Simulation summary

monoclinic PbInO<sub>5</sub>As [C2/c]
functional: DFT (r2SCAN)
electron effective mass: 1.20 m_0

triclinic SrMg<sub>2</sub>As<sub>2</sub>O<sub>8</sub> [P-1]
functional: DFT (r2SCAN)
electron effective mass: 0.45 m_0

cubic N<sub>2</sub>H<sub>8</sub>PtI<sub>6</sub> [Fm-3m]
functional: r2SCAN+rVV10
electron effective mass: 0.31 m_0

rhombohedral ordered Rb<sub>0.5</sub>K<sub>0.5</sub>H [R-3m]
functional: DFT (r2SCAN)
electron effective mass: 0.52 m_0

Rb4OICl [Cmcm]
functional: r2SCAN+rVV10
electron effective mass: 0.42 m_0

orthorhombic ZnCe<sub>2</sub>BaP<sub>4</sub> [Cmcm]
functional: r2SCAN+rVV10
electron effective mass: 3.20 m_0

Li2YAsO [P4/mmm]
functional: DFT (r2SCAN)
electron effective mass: 0.08 m_0

monoclinic ErSm<sub>2</sub>Rb<sub>3</sub>S<sub>6</sub> [C2/m]
functional: r2SCAN+rVV10
electron effective mass: 0.55 m_0

orthorhombic FeCa<sub>3</sub>N<sub>3</sub> [Cmcm]
functional: DFT (r2SCAN)
electron effective mass: 4.00 m_0

MoO(PO4) [Cc]
functional: r2SCAN+U
electron effective mass: 1.60 m_0

tetragonal SrLi<sub>2</sub>GeTe<sub>4</sub> [I-42m]
functional: r2SCAN+rVV10
electron effective mass: 0.30 m_0

monoclinic CaZnSiO<sub>4</sub>·H<sub>2</sub>O [Cc]
functional: DFT (r2SCAN)
electron effective mass: 0.50 m_0

Ba3SrMo2O9 [P-3m1]
functional: r2SCAN+U
electron effective mass: 1.30 m_0

trigonal SnBaTeO<sub>6</sub> [P312]
functional: DFT (r2SCAN)
electron effective mass: 0.48 m_0

monoclinic InNa<sub>3</sub>S<sub>3</sub> [C2/c]
functional: r2SCAN+rVV10
electron effective mass: 0.32 m_0

rhombohedral CdMgSeS [R3m]
functional: r2SCAN+rVV10
electron effective mass: 0.19 m_0

rhombohedral Be<sub>2</sub>SrBaCl<sub>8</sub> [R-3]
functional: r2SCAN+rVV10
electron effective mass: 0.94 m_0

trigonal ZnSr<sub>3</sub>Sb<sub>2</sub>O<sub>9</sub> [P-3m1]
functional: DFT (r2SCAN)
electron effective mass: 0.25 m_0

orthorhombic AuCdRbSe<sub>2</sub> [Cmme]
functional: r2SCAN+rVV10
electron effective mass: 0.37 m_0

Cs2PoI6 [Fm-3m]
functional: r2SCAN+rVV10
electron effective mass: 0.30 m_0

NaGeO(PO4) [C2/c]
functional: DFT (r2SCAN)
electron effective mass: 0.57 m_0

C10H8Br2CdCl2N2 [P21/c]
functional: r2SCAN+rVV10
electron effective mass: 6.20 m_0

triclinic C<sub>7</sub>H<sub>5</sub>ClN<sub>2</sub>O<sub>2</sub> [P-1]
functional: r2SCAN+rVV10
electron effective mass: 3.30 m_0

BaMn2Si2O7 [C2/c]
functional: r2SCAN+U
electron effective mass: 0.45 m_0